Calculated properties

At the RPBE at r²SCAN's lattice level, the complex formed by a Ga atom occupying a Zr lattice site and a Si atom occupying a Zr lattice site (Ga_Zr–Si_Zr) in m-zirconium dioxide (charge -1, C1 symmetry, local vibrational mode: the highest of 3) (remark: its lab check passed, but had no case like this) shows a wave number within the harmonic approximation of 860 cm^-1.

According to r²SCAN on HSE06 geometries, Al on Ga's site next to interstitial F in wurtzite GaN (space group P63mc) (charge 0, spin 1/2, about Cs symmetry, nucleus: N with 4 Ga at 1.93 to 1.97 Å, 2.69 Å from the atom with the most spin) (remark: this charge is never the stable one) has a ¹⁴N quadrupole coupling constant e²qQ/h of 0.30 MHz and a Voronoi spin population of the atom of 0.085 electrons.

According to r²SCAN+rVV10, an unsupported 5-cation-layer slab model of the (111) surface of cubic fluorite CeO2 (Fm-3m) (3 O replaced by 2 F apiece on each surface per 51 Å² cell) (remark: not checked against measurements; the k-mesh can miss a band edge) has an ionisation energy (mean of both faces) of 7.72 eV, a mean of the top- and bottom-surface EAs of 6.05 eV and a calculated band gap Eg (counting any surface states) of 1.67 eV.

According to optB88-vdW//rev-vdW-DF2, the reaction Al(CH3)2* + ZrF4* → Al(CH3)2F* + ZrF3* on Al-terminated D023-ZrAl3(110) (remark: this method puts whole depositions too far uphill) has a reaction energy E_rxn, non-interacting separate adsorbates of 0.44 eV.

According to PBEsol, gallium atoms randomly occupying ruthenium lattice sites in Ru (ruthenium) (space group P6_3/mmc) (concentration of 12.0 per 100 host sites) has a minimum interatomic distance r_min for Ga-Ga pairs of 2.67 Å, a minimum interatomic distance r_min for Ga-Ru pairs of 2.58 Å and a minimum interatomic distance r_min for Ru-Ru pairs of 2.54 Å.

According to r2SCAN, Ti_Si at the C core of the 90° Shockley partial dislocation in SiC (silicon carbide) (space group F-43m) (Burgers vector 1/6⟨112⟩, line along ⟨110⟩, glide plane (111), core structure: glide set, with the double-period reconstruction, one defect per 12.3 Å of line) (remark: this method missed its lab check in Si) has an Eb to the dislocation (q = 0, Eb > 0 attractive) of 0.83 eV.

At the PBE0-D3(BJ)//ωB97X-D3(BJ) level, InHCl2 + BH3 → InH2Cl + BH2Cl (gas-phase ligand exchange) (remark: not checked against measurements) shows a heat of reaction ΔH at 298 K of 4.2 kJ mol⁻¹.

At the HSE06 level, Sn on In's site next to Zn on In's site in bixbyite In2O3 (space group Ia-3) (charge +1, spin 1/2, on the In site with 6 O at a mean 2.19 Å and the In site with 6 O at a mean 2.19 Å, about C1 symmetry, nucleus: O with 3 In at 2.17 to 2.27 Å, with the most spin) (remark: a lower, rearranged state exists) shows an isotropic ¹⁷O HFCC of -47.3 MHz, an anisotropic ¹⁷O hyperfine coupling constant b (A∥ = a + 2b) of -122 MHz, a ¹⁷O NQCC of -13.0 MHz, an asymmetry parameter of the electric-field-gradient (EFG) tensor of 0.06, a Voronoi spin population of the atom of 0.819 electrons and an integrated s spin density inside the atomic PAW sphere of 0.012 electrons.

At the PBEsol on HSE06 geometries level, a Ga dangling bond (backed by three N) (charge 0; spin moment 1 μB; 0.7 Å into the GaN from the interface at the Ga face (0001) of GaN; nearest its centre are Ga at 0.0 Å, N at 2.0 Å and N at 2.0 Å) in a stack of slab of GaN with SiO2-covered polar faces (remark: atoms' shifts narrowly missed their lab check; one small model of the interface) shows a defect-induced Ga 2p BE shift without final-state effects (one atom 3.2 Å from the defect center, higher signed value of the 2 site types there) of 0.07 eV, an initial-state Ga 2p binding energy shift due to the defect, for a single atom 3.3 Å from the defect centre of 0.06 eV, an initial-state O 1s binding energy shift due to the defect, for a single atom 3.3 Å from the defect centre of 0.06 eV, an initial-state N 1s binding energy shift due to the defect, for a single atom 3.4 Å from the defect centre of 0.03 eV and an initial-state O 1s binding energy shift due to the defect, for a single atom 3.4 Å from the defect centre of 0.14 eV.

At the r²SCAN+rVV10 with HSE06 band edges level, Si on S's site in Ge4SeS3 (space group P-1) (an ordered alloy, on the 2i site with 3 Ge neighbours at a mean 2.44 Å) (remark: a charge may not be stable) shows a transition level ε(-/2-) measured from the VBM of 0.64 eV and a transition level ε(-/2-) measured down from the CBM of 0.98 eV.

According to B3LYP-D4/C-PCM with no outer waters, aqueous [WCl(OH)3(H2O)2] (distorted octahedral, triplet) has an O-H bond distance (most positive H) of 0.974 Å, a zero-point energy of 234.8 kJ mol⁻¹ and a coordination number of the W center of 6.

According to rev-vdW-DF2, CHC adsorbed on Ru/Si-terminated CsCl-type RuSi(110) precovered with 9.3 SiCl per nm² (A = 0.97 nm²) (remark: the surface itself rearranges; the layer rearranges into a lower form than its reference) has a net QTAIM charge on the adsorbate of -1.80 e, a work-function difference between the surface with and without the adsorbate of -0.13 eV and a highest-frequency harmonic mode of the adsorbate of 3045 cm^-1.

According to HSE06 ΔSCF on r²SCAN+rVV10 geometries, a C atom (bonded to 3 H and Si; C-Si 1.85 Å) of intact adsorbed SiMe2(NMe2)2 on Al2O3 (amorphous, 7.2 surface F per nm²) (coverage 0.90 × 10¹⁴ cm⁻²) (remark: its lab check passed, but had no case like this; one small patch, and a learned potential made the glass; the surface is metastable, as it has a lower form) has an EB(C 1s) (adsorbate-free surface E_vac = 0, calibrated to one experimental line) of 291.26 eV.

At the r²SCAN+rVV10 level, a shorted capacitor of polar (Pca21) HfO2 (001) between Mo(110) electrodes (8 cation planes thick, bcc Mo strained to fit the film, abrupt single-domain model, polarization counted from cubic fluorite, with 1 O removed for each outermost cation at its top interface, at the top electrode) (remark: this method missed its lab check; includes any change in the interface's bonding) shows a change in the interfacial barrier EC − EF on ferroelectric switching (P away from minus toward the electrode) of 1.03 eV and an effective screening length of the electrodes of 0.088 Å.

At the r²SCAN+rVV10//rev-vdW-DF2 level, the reaction of adsorbed H2O with adsorbed I to form adsorbed HI and OH on the Si-terminated (210) surface of HfSi (lattice constants b < c < a) (remark: not checked against measurements) shows a reaction energy E_rxn, non-interacting separate adsorbates of 0.90 eV.

According to optB88-vdW//rev-vdW-DF2, the reaction CHNH* → CH* + NH* on Al/Ni-terminated NiAl(110) precovered with 5.3 Al(CH3) per nm² (0.94 nm² cell) (remark: the same calculation in rev-vdW-DF2 missed its lab check on clean surfaces' barriers; an adsorbed state may be short-lived) has a reverse barrier referenced to the products adsorbed separately of 1.34 eV.

At the RPBE//rev-vdW-DF2 level, dissociation of adsorbed SiH2I2 into SiHI2* and H* on Ni-terminated δ-Ni2Si(100) (lattice parameters b < a < c) bearing 5.7 I atoms per nm² (A = 1.05 nm²) shows a reverse barrier referenced to the products adsorbed separately of 0.46 eV, a transition-state energy relative to the gas-phase reactant of 1.12 eV and a ΔEa,app (covered − clean), with gas-phase reference states of 2.54 eV.

According to RPBE//rev-vdW-DF2, COOH adsorbed on CO-precovered Rh(211) with 9.4 CO per nm² (A = 1.07 nm²) (remark: the same calculation in rev-vdW-DF2 missed its lab check on clean surfaces; the layer rearranges into a higher form than its reference, and a lower one may exist) has a formation energy w.r.t. H2O(g) + CH4(g) + H2(g) of 3.07 eV and a change in E_ads with respect to the pristine surface (positive = less strongly bound) of 1.38 eV.

At the RPBE//rev-vdW-DF2 level, the reaction HN(CH3)2* → N(CH3)2* + H* on Al-terminated γ-TiAl(110) precovered with 8.8 C per nm² (A = 1.37 nm²) (remark: the layer has a lower arrangement that the search missed; the surface itself rearranges; counts from the reactant's rearranged layer; may include a further rebuilding of the surface; the layer is metastable; any barrier to entering the layer is left out) shows a transition-state energy relative to the gas-phase reactant of -0.50 eV.

At the binary-encounter-Bethe (BEB) theory on G0W0 levels//ωB97X-D3(BJ) level, gaseous [InBr3]2 (name: indium tribromide dimer) (remark: not checked against measurements) shows an electron-impact ionisation rate coefficient for Maxwellian electrons at kT = 2 eV of 8.7e-16 m³/s, an electron-impact ionisation rate coefficient for Maxwellian electrons at kT = 3 eV of 7.7e-15 m³/s, an electron-impact ionisation rate coefficient for Maxwellian electrons at kT = 5 eV of 5e-14 m³/s and an electron-impact ionisation rate coefficient for Maxwellian electrons at kT = 10 eV of 2.5e-13 m³/s.

At the r²SCAN ΔSCF on HSE06 geometries level, an N atom (bonded to 3 Si at 1.69 to 1.75 Å; 4.0 Å from the defect's centre; 0.4 Å into the amorphous Si4O5N2 from the interface) at a regular Si-Si bond with added 2 H (charge 0; 1.0 Å into the Si from the interface) in a stack of Si(001) with an overlayer of Si4O5N2 (remark: atoms' shifts narrowly missed their lab check; one small model of the interface; a bond of the stack has broken) shows a N 1s core-level shift relative to the same atom in the defect-free structure of -0.03 eV.

According to r²SCAN+rVV10, the etch step *GaCl + HCl(g) → *GaCl-Cl + H (on 1 P), where Cl is shared with Ga (HCl splitting its H-Cl bond; once the site has reacted with 1 HCl) on pristine GaP(110) surface (cell area 1.25 nm²) (remark: the saddle covers only a later part of the step) has a Ga-Cl separation at the saddle point (bond formed in the reaction) of 2.69 Å, a Cl-H separation at the saddle point (bond broken in the reaction) of 2.95 Å and a lower bound on the magnitude of the transition-state imaginary frequency of 74 cm^-1.

At the HSE06 on r²SCAN+rVV10 geometries level, ZrO2 (polar orthorhombic Pca2₁) doped with Ga on 6.25% of the cation sublattice and charge-balanced by vacancies on 1.56% of O sites (film orientation (111), biaxial strain -1%, one Zr30Ga2O63 SQS, switching path: uniform, via Pbcm, oxygen through the cation planes) (remark: not checked against measurements; the polar phase is strongly distorted) shows a transition-state energy for polarization switching, relative to the initial polar state of 151.1 meV per formula unit.

At the RPBE//r²SCAN+rVV10 level, the etch step (*Ge)GeF3 → *GeF + GeF2(g) (GeF2 leaving) on H-covered Ge(111) with one adatom bound to each topmost Ge (in-plane cell area of 1.25 nm²) (remark: r2SCAN+rVV10 missed its lab check on barriers) shows an activation energy Ea of 1.00 eV and a maximum energy increase from any state to any later state along the reaction path, counting desorption of 1.00 eV.